Simulation summary

α-cristobalite SiO2(101) with 4.9 single silanols per nm², reaction O-SiH2(NHtBu)* + N2O → O-SiH(NHtBu)(OH)* + N2 (oxidant's insertion; following O-H* + SiH2(NHtBu)2 → O-SiH2(NHtBu)* + tBuNH2; the grafted Si is bonded to one O of the surface), 1.63 nm² cell
functional: RPBE//r²SCAN+rVV10
remark: not checked against measurements; a lower path may exist
E$_{a}$ (from the adsorbed state): 1.96 eV
energy of the activated complex with the isolated reactants taken as zero: 2.15 eV
transition-state energy relative to the adsorbed products: 5.69 eV
overall activation energy (maximum energy increase from any state to any later state, including desorption): 2.15 eV